First-principles data

Calculations on SrMgSi (No. 216) with HSE06 yield a calculated band gap E$_{g}$ of 1.32 eV.